DFT results

According to HISS+SOC, CsK2AsO4 [I-42m, no. 121] (external pressure of 2.5 GPa) has a calculated band gap of 6.49 eV.
According to WC, ordered MgS0.5Se0.5 [R-3m, no. 166] (-2% equibiaxial strain in (0001)) has a calculated band gap of 1.87 eV.
At the r2SCAN+D3(BJ) level, W2ReS5Te [Cm, no. 8] shows a mean distance from W to its 6 nearest neighbours of 2.439 Å.
At the GGA-PBEsol level, Na2AuCoO4 [Cm, no. 8] (-0.75% equibiaxial strain in (100)) (remark: doubtful: it relaxed to a cell whose proportions differ from the given one's by over 8%) shows a net magnetic moment of 0.00 μB per atom.
At the SevenNet-0 (machine-learned potential) level, MnCo4Ga3 [R-3m, no. 166] (remark: without LO-TO splitting) shows a highest zone-center phonon frequency of 223 cm⁻¹.
According to MACE-MPA-0 (machine-learned potential), MgScAlO4 [Imma] has a volume of 11.0 Å³ per atom.
At the optPBE-vdW level, InGaSe2Te [Cm, no. 8] (-1.5% equibiaxial strain in (001)) shows a calculated band gap of 0.00 eV.
At the r2SCAN+SOC level, HfV2C2 [Immm, no. 71] shows a formation energy of -0.79 eV per atom.
According to r²SCAN, CaNi2LiZn2 [P-3m1] has a formation energy of -0.12 eV per atom.
According to PET-MAD-S 1.6 (machine-learned potential), WMo2 [P-1, no. 2] (-3% equibiaxial strain in (010)) has an energy relative to the unstrained cell of 34.01 meV/atom and a mean in-plane stress, positive in tension of -11.52 GPa.
At the optB86b-vdW level, TaReS3Te [P3m1, no. 156] shows a net magnetic moment of 0.00 μB per atom.
According to HISS+SOC, Ca4BiSeSI [I-4m2, no. 119] has a volume of 29.7 Å³ per atom.
According to HSE06+BSE, Cs2N3Br [P4/mbm, no. 127] has a binding energy of the lowest direct exciton of 2.485 eV and a refractive index at 589 nm with excitons of 1.799.
According to r²SCAN, HfPdAgGa [F-43m, no. 216] has a lowest optical phonon at the zone centre (negative if imaginary) of 104.5 cm⁻¹.
At the GGA-PBEsol level, Ba2RuZnO6 [Fm-3m, no. 225] (+1% [111] uniaxial strain) (remark: not the ground state; without LO-TO splitting) shows a highest zone-center phonon frequency of 712 cm⁻¹.
At the B1WC level, MgAg2SiTe4 [I-42m] (-3% biaxial strain in the (100) plane, other dimensions held) shows a calculated smallest direct gap of 1.532 eV.